Calculated properties

## reaction of Sn(CH₃)₂(OH)₂ with H₂O to form Sn(CH₃)(OH)₃ and CH₄ in the gas phase
transition-state theory with Eckart tunneling on r2SCAN-D4//ωB97X-D3(BJ) results
remark: the same calculation in ωB97M-V missed its lab check on rates
log10 of the high-pressure-limit rate constant (cm³ molecule⁻¹ s⁻¹) at 100 °C: -28.3
log10 of the high-pressure-limit rate constant (cm³ molecule⁻¹ s⁻¹) at 200 °C: -25.4
log10 of the high-pressure-limit rate constant (cm³ molecule⁻¹ s⁻¹) at 300 °C: -23.4
log10 of the high-pressure-limit rate constant (cm³ molecule⁻¹ s⁻¹) at 400 °C: -22.0

## reaction of MoClF₅ with HCl to form MoCl₂F₄ and HF in the gas phase
transition-state theory with Eckart tunneling on PW6B95-D3(BJ)//ωB97X-D3(BJ) results
remark: the same calculation in ωB97M-V missed its lab check on rates
log10 of the high-pressure-limit rate constant (cm³ molecule⁻¹ s⁻¹) at 100 °C: -26.0
log10 of the high-pressure-limit rate constant (cm³ molecule⁻¹ s⁻¹) at 200 °C: -23.3
log10 of the high-pressure-limit rate constant (cm³ molecule⁻¹ s⁻¹) at 300 °C: -21.5
log10 of the high-pressure-limit rate constant (cm³ molecule⁻¹ s⁻¹) at 400 °C: -20.3

## gas-phase ligand exchange Ta((CH3)3CN)(N(CH3)2)3 + SiH(CH3)3 → TaH((CH3)3CN)(N(CH3)2)2 + Si(CH3)3(N(CH3)2)
transition-state theory with Eckart tunneling on PBE0-D3(BJ)//ωB97X-D3(BJ) results
remark: not checked against measurements
log10 of the high-pressure-limit rate constant (cm³ molecule⁻¹ s⁻¹) at 100 °C: -23.4
log10 of the high-pressure-limit rate constant (cm³ molecule⁻¹ s⁻¹) at 200 °C: -22.1
log10 of the high-pressure-limit rate constant (cm³ molecule⁻¹ s⁻¹) at 300 °C: -21.1
log10 of the high-pressure-limit rate constant (cm³ molecule⁻¹ s⁻¹) at 400 °C: -20.4

## the gas-phase ligand exchange Mo(CH2CHCH2)4 + Si2H6 → MoH(CH2CHCH2)3 + CH2CHCH2SiH2SiH3
transition-state theory with Eckart tunneling on ωB97M-V//ωB97X-D3(BJ) results
remark: not checked against measurements; part of the path wasn't followed, so the barrier may be higher
log10 of the high-pressure-limit rate constant (cm³ molecule⁻¹ s⁻¹) at 100 °C: -32.1
log10 of the high-pressure-limit rate constant (cm³ molecule⁻¹ s⁻¹) at 200 °C: -28.3
log10 of the high-pressure-limit rate constant (cm³ molecule⁻¹ s⁻¹) at 300 °C: -25.8
log10 of the high-pressure-limit rate constant (cm³ molecule⁻¹ s⁻¹) at 400 °C: -24.1

## gas-phase ligand-exchange reaction RhCl(CO)₂ + GeH₄ → RhH(CO)₂ + GeH₃Cl
transition-state theory with Eckart tunneling on r2SCAN-D4//ωB97X-D3(BJ) results
remark: not checked against measurements; overstated, as the saddle lies below the reactants
log10 of the high-pressure-limit rate constant (cm³ molecule⁻¹ s⁻¹) at 100 °C: -12.7
log10 of the high-pressure-limit rate constant (cm³ molecule⁻¹ s⁻¹) at 200 °C: -11.7
log10 of the high-pressure-limit rate constant (cm³ molecule⁻¹ s⁻¹) at 300 °C: -11.3
log10 of the high-pressure-limit rate constant (cm³ molecule⁻¹ s⁻¹) at 400 °C: -11.3

## gas-phase silylation Ru(Me-amd)2(CO)2 + SiH2Cl2 → Ru(Me-amd)(SiHCl2)(CO)2 + HMe-amd, HMe-amd: N,N'-dimethylacetamidine, Me-amd: N,N'-dimethylacetamidinate
transition-state theory with Eckart tunneling on r2SCAN-D4//ωB97X-D3(BJ) results
remark: not checked against measurements; part of the path wasn't followed, so the barrier may be higher
log10 of the high-pressure-limit rate constant (cm³ molecule⁻¹ s⁻¹) at 100 °C: -23.9
log10 of the high-pressure-limit rate constant (cm³ molecule⁻¹ s⁻¹) at 200 °C: -22.3
log10 of the high-pressure-limit rate constant (cm³ molecule⁻¹ s⁻¹) at 300 °C: -21.3
log10 of the high-pressure-limit rate constant (cm³ molecule⁻¹ s⁻¹) at 400 °C: -20.5

## gas-phase protonolysis MoOCl₃ + HN(CH₃)₂ → MoO(N(CH₃)₂)Cl₂ + HCl
transition-state theory with Eckart tunneling on r2SCAN-D4//ωB97X-D3(BJ) results
remark: the same calculation in ωB97M-V missed its lab check on rates; the pair may be trapped as a complex
log10 of the high-pressure-limit rate constant (cm³ molecule⁻¹ s⁻¹) at 100 °C: -16.6
log10 of the high-pressure-limit rate constant (cm³ molecule⁻¹ s⁻¹) at 200 °C: -16.3
log10 of the high-pressure-limit rate constant (cm³ molecule⁻¹ s⁻¹) at 300 °C: -16.0
log10 of the high-pressure-limit rate constant (cm³ molecule⁻¹ s⁻¹) at 400 °C: -15.8

## gas-phase abstraction Ti(CH3)2Cp2 + H → Ti(CH2)(CH3)Cp2 + H2
transition-state theory with Eckart tunneling on PW6B95-D3(BJ)//ωB97X-D3(BJ) results
remark: not checked against measurements
log10 of the high-pressure-limit rate constant (cm³ molecule⁻¹ s⁻¹) at 100 °C: -12.3
log10 of the high-pressure-limit rate constant (cm³ molecule⁻¹ s⁻¹) at 200 °C: -11.9
log10 of the high-pressure-limit rate constant (cm³ molecule⁻¹ s⁻¹) at 300 °C: -11.7
log10 of the high-pressure-limit rate constant (cm³ molecule⁻¹ s⁻¹) at 400 °C: -11.5

## reaction of Nb(OH)F₄ with H₂O to form Nb(OH)₂F₃ and HF in the gas phase
transition-state theory with Eckart tunneling on PBE0-D3(BJ)//ωB97X-D3(BJ) results
remark: the same calculation in ωB97M-V missed its lab check on rates
log10 of the high-pressure-limit rate constant (cm³ molecule⁻¹ s⁻¹) at 100 °C: -15.1
log10 of the high-pressure-limit rate constant (cm³ molecule⁻¹ s⁻¹) at 200 °C: -14.8
log10 of the high-pressure-limit rate constant (cm³ molecule⁻¹ s⁻¹) at 300 °C: -14.6
log10 of the high-pressure-limit rate constant (cm³ molecule⁻¹ s⁻¹) at 400 °C: -14.4

## gas-phase oxygen transfer TaHCp2 + N2O → TaH(O)Cp2 + N2
transition-state theory with Eckart tunneling on PW6B95-D3(BJ)//ωB97X-D3(BJ) results
remark: the same calculation in ωB97M-V missed its lab check on rates; needs a change of spin, so may be far slower; another path, which needs no crossing of spins, may set the rate; overstated, as the saddle lies below the reactants; strong spin-orbit coupling is left out; a far lower saddle may exist
log10 k_HPL (singlet pathway, T = 100 °C, k in cm³/molecule/s): -12.9
log10 k_HPL (singlet pathway, T = 200 °C, k in cm³/molecule/s): -13.3
log10 k_HPL (singlet pathway, T = 300 °C, k in cm³/molecule/s): -13.5
log10 k_HPL (singlet pathway, T = 400 °C, k in cm³/molecule/s): -13.6

## gas-phase protolysis Sc(acac)3 + HI → Sc(acac)2I + Hacac, Hacac: acetylacetone (enol), acac: acetylacetonate
transition-state theory with Eckart tunneling on r2SCAN-D4//ωB97X-D3(BJ) results
remark: the same calculation in ωB97M-V missed its lab check on rates; overstated, as the saddle lies below the reactants
log10 of the high-pressure-limit rate constant (cm³ molecule⁻¹ s⁻¹) at 100 °C: -14.7
log10 of the high-pressure-limit rate constant (cm³ molecule⁻¹ s⁻¹) at 200 °C: -14.7
log10 of the high-pressure-limit rate constant (cm³ molecule⁻¹ s⁻¹) at 300 °C: -14.7
log10 of the high-pressure-limit rate constant (cm³ molecule⁻¹ s⁻¹) at 400 °C: -14.7

## the gas-phase protolysis Pt(CH2CHCH2)2 + CH3SH → Pt(CH2CHCH2)(CH3S) + CH3CHCH2
transition-state theory with Eckart tunneling on PBE0-D3(BJ)//ωB97X-D3(BJ) results
remark: the same calculation in ωB97M-V missed its lab check on rates
log10 of the high-pressure-limit rate constant (cm³ molecule⁻¹ s⁻¹) at 100 °C: -13.1
log10 of the high-pressure-limit rate constant (cm³ molecule⁻¹ s⁻¹) at 200 °C: -13.4
log10 of the high-pressure-limit rate constant (cm³ molecule⁻¹ s⁻¹) at 300 °C: -13.5
log10 of the high-pressure-limit rate constant (cm³ molecule⁻¹ s⁻¹) at 400 °C: -13.6

## gas-phase ligand-exchange reaction Pt(CH₂CHCH₂)₂ + AlH₃ → PtH(CH₂CHCH₂) + AlH₂(CH₂CHCH₂)
transition-state theory with Eckart tunneling on CCSD(T)//ωB97X-D3(BJ) results
remark: not checked against measurements; in ωB97M-V at 300 °C it's limited by the products' separation, so only an upper bound; a lower saddle may exist; overstated, as the saddle lies below the reactants; the pair may be trapped as a complex; its basis overbinds saddles with such heavy atoms, so the barrier is probably too low
log10 of the high-pressure-limit rate constant (cm³ molecule⁻¹ s⁻¹) at 100 °C: -20.0
log10 of the high-pressure-limit rate constant (cm³ molecule⁻¹ s⁻¹) at 200 °C: -17.1
log10 of the high-pressure-limit rate constant (cm³ molecule⁻¹ s⁻¹) at 300 °C: -15.2
log10 of the high-pressure-limit rate constant (cm³ molecule⁻¹ s⁻¹) at 400 °C: -13.9

## gas-phase ligand-exchange reaction Sn(CH₃)₄ + Si₂H₆ → SnH(CH₃)₃ + CH₃SiH₂SiH₃
transition-state theory with Eckart tunneling on PW6B95-D3(BJ)//ωB97X-D3(BJ) results
remark: not checked against measurements
log10 of the high-pressure-limit rate constant (cm³ molecule⁻¹ s⁻¹) at 100 °C: -47.0
log10 of the high-pressure-limit rate constant (cm³ molecule⁻¹ s⁻¹) at 200 °C: -40.0
log10 of the high-pressure-limit rate constant (cm³ molecule⁻¹ s⁻¹) at 300 °C: -35.5
log10 of the high-pressure-limit rate constant (cm³ molecule⁻¹ s⁻¹) at 400 °C: -32.3

## reaction of WCl₂F₃ with HF to form WClF₄ and HCl in the gas phase
transition-state theory with Eckart tunneling on CCSD(T)//ωB97X-D3(BJ) results
remark: the same calculation in ωB97M-V missed its lab check on rates; overstated, as the saddle lies below the reactants; strong spin-orbit coupling is left out; its basis overbinds saddles with such heavy atoms, so the barrier is probably too low
log10 of the high-pressure-limit rate constant (cm³ molecule⁻¹ s⁻¹) at 100 °C: -12.2
log10 of the high-pressure-limit rate constant (cm³ molecule⁻¹ s⁻¹) at 200 °C: -12.5
log10 of the high-pressure-limit rate constant (cm³ molecule⁻¹ s⁻¹) at 300 °C: -12.7
log10 of the high-pressure-limit rate constant (cm³ molecule⁻¹ s⁻¹) at 400 °C: -12.8

## homogeneous gas reaction Hf(CH₃O)₄ + O → Hf(CH₃O)₃(HCHO) + OH (abstraction by O)
transition-state theory with Eckart tunneling on PW6B95-D3(BJ)//ωB97X-D3(BJ) results
remark: not checked against measurements; overstated, as the saddle lies below the reactants
log10 of the high-pressure-limit rate constant (cm³ molecule⁻¹ s⁻¹) at 100 °C: -9.3
log10 of the high-pressure-limit rate constant (cm³ molecule⁻¹ s⁻¹) at 200 °C: -9.3
log10 of the high-pressure-limit rate constant (cm³ molecule⁻¹ s⁻¹) at 300 °C: -9.5
log10 of the high-pressure-limit rate constant (cm³ molecule⁻¹ s⁻¹) at 400 °C: -9.6